{"formula": "atomic chlorine (one atom) on free-standing perfect graphene", "case": "at the transition state for passing through", "xc": "r2SCAN+rVV10", "remark": "bonds of the sheet break open", "distance from the midplane of the sheet [Å]": 0.55, "Bader charge on Cl [e]": -0.10, "magnetic moment of Cl inside the projector-augmented-wave sphere [μB]": 0.08, "shortest guest–sheet Cl–C distance [Å]": 1.65, "maximum displacement d_max of any atom in the sheet [Å]": 2.75, "host-sheet strain energy E_strain [eV]": 14.86}
{"formula": "Ga adatom on free-standing 1H-MoTe2 monolayer with a Mo monovacancy", "case": "where it lands", "xc": "r2SCAN+rVV10", "remark": "this method missed its lab check", "distance from the sheet's mid-plane [Å]": 3.68}
{"formula": "one Br atom on free-standing monolayer h-BN with a four-atom hole (one N and its three neighbours) whose 6 rim atoms each carry one H", "case": "at its deepest site", "xc": "r2SCAN+rVV10", "distance from the midplane of the sheet [Å]": 2.53, "Bader charge on Br [e]": -0.32, "magnetic moment of Br inside the projector-augmented-wave sphere [μB]": 0.42, "shortest guest–sheet Br–H distance [Å]": 2.35, "shortest guest–sheet Br–N distance [Å]": 2.77, "shortest guest–sheet Br–B distance [Å]": 2.98}
{"formula": "one O atom on isolated single-sheet h-BN with a divacancy defect", "case": "where it lands", "xc": "r2SCAN+rVV10", "distance from the midplane of the sheet [Å]": 0.03, "Bader charge on O [e]": -1.59, "magnetic moment of O inside the projector-augmented-wave sphere [μB]": 0.00, "shortest guest–sheet O–B distance [Å]": 1.38, "maximum displacement d_max of any atom in the sheet [Å]": 0.45, "net magnetic moment [μB]": 0.00}
{"formula": "one Cd atom on free-standing graphene with a six-atom hole (one ring) whose 6 rim atoms each carry one F", "case": "at the transition state for passing through", "xc": "r2SCAN+rVV10", "distance from the sheet's mid-plane [Å]": 0.36, "Bader charge of Cd [e]": 1.18, "atomic moment of cadmium by Hirshfeld analysis [μB]": 0.00, "total spin magnetic moment [μB]": 0.0, "shortest cadmium–carbon distance [Å]": 2.10, "energy required to deform the sheet [eV]": 4.46}
{"formula": "one Ar atom on free-standing graphene with a divacancy rebuilt as three pentagons and three heptagons", "case": "at the transition state for passing through", "xc": "r2SCAN+rVV10", "remark": "bonds of the sheet break open; the path crosses beside the opening", "distance from the midplane of the sheet [Å]": 0.82, "in-plane distance from the defect centre [Å]": 3.47, "Bader charge on Ar [e]": 0.08, "shortest guest–sheet Ar–C distance [Å]": 1.63, "hole enlargement (displacement away from the guest in the sheet plane, averaged over the nearest atoms) [Å]": 0.76, "maximum displacement d_max of any atom in the sheet [Å]": 1.92}